crystal; space group; case; functional; remark; E_form [eV]
rock salt zirconium mononitride; Fm-3m; neutral Nᵢ defect, 32-atom cell, Zr-rich growth conditions; DFT (PBE); doubtful: it includes the strain energy of another functional's geometry; 7.10